{"compound": "Al0.0625Ga0.9375As/GaAs0.5625Sb0.4375 on GaAs(001)", "method": "HSE06 + spin-orbit coupling", "conduction band offset of GaAs0.5625Sb0.4375 with respect to Al0.0625Ga0.9375As [eV]": 0.117, "valence band offset of Al0.0625Ga0.9375As with respect to GaAs0.5625Sb0.4375 [eV]": -0.625, "calculated E_g(Al0.0625Ga0.9375As) [eV]": 1.37, "calculated E_g(GaAs0.5625Sb0.4375) [eV]": 0.866}